Calculated properties

As2W in C2/m
functional: r2SCAN+SOC
remark: doubtful: it includes the strain energy of another functional's geometry
enthalpy of formation: -0.06 eV/atom

Al3GaHg2Se4Te4 in C2
functional: r2SCAN
enthalpy of formation: -0.60 eV/atom